Simulation summary

amorphous-phase InGaZnO$_{4}$, O atom (bonded to 1 Ga and 2 Zn; to 1 In, 1 Ga and 2 Zn without the defect; 3.31 Å from the defect) at interstitial H (charge -1; as a hydroxyl; nearest metals In at 2.5 Å, In at 2.5 Å, In at 2.6 Å, Zn at 2.9 Å and Ga at 3.1 Å) by HSE06 on r²SCAN geometries (remark: such values missed their lab check; a learned potential made the glass; metals trap two of the electrons, and in HSE06 such forms are almost never as stable as charge +1; includes a lasting rearrangement of the glass) → ¹⁷O quadrupolar coupling constant C_Q -4.04 MHz
a-InGaZnO (In:Ga:Zn = 1:4:1), O atom (bonded to 1 In and 2 Ga; 3.04 Å from the defect) at an O vacancy (charge +2; the missing O was bonded to 1 In and 2 Ga; nearest metals Ga at 2.6 Å, In at 2.7 Å, Ga at 3.1 Å, Ga at 3.3 Å and Zn at 3.4 Å) by LAK on r²SCAN geometries (remark: such values missed their lab check; a learned potential made the glass; includes a lasting rearrangement of the glass) → ¹⁷O quadrupolar coupling constant C_Q 3.12 MHz
amorphous In-Ga-Zn oxide (In:Ga:Zn = 3:1:2), O atom (bonded to 2 In and 1 Zn at 1.93 to 2.14 Å), defect-free, quenched sample 3 by DFT-r2SCAN (remark: such values missed their lab check; a learned potential made the glass) → ¹⁷O quadrupolar coupling constant C_Q 2.90 MHz, asymmetry parameter η of the electric field gradient tensor 0.65
a-InGaZnO (In:Ga:Zn = 2:1:1), O atom (bonded to 1 In, 1 Ga and 1 Zn; 3.05 Å from the defect) at interstitial H (charge -1; as H on metal; nearest metals Zn at 1.5 Å, Ga at 2.1 Å, In at 2.6 Å, In at 3.2 Å and Ga at 3.5 Å) by HSE06 on r²SCAN geometries (remark: such values missed their lab check; a learned potential made the glass; usually not the lowest form at this charge) → ¹⁷O quadrupolar coupling constant C_Q 4.10 MHz